formula  symmetry  system  functional  result
CuMnSnS4  Imma  at 600 K  r2SCAN  median mean free path of heat-carrying phonons 41 nm; median v_g of heat-carrying phonons 2.9 km s⁻¹; thermal-conductivity-weighted median phonon lifetime 12 ps
B82-Zr2Al  P63/mmc  -  r2SCAN  rms displacement of Zr along c at 298 K 0.074 angstrom; √⟨u_⊥c²⟩ of Zr at 298 K 0.080 angstrom; rms displacement of Al along c at 298 K 0.082 angstrom; √⟨u_⊥c²⟩ of Al at 298 K 0.083 angstrom